{"formula": "rhombohedral CaBi2S4", "sg": "R-3m", "xc": "r²SCAN+D3(BJ)", "B0 [GPa]": 39}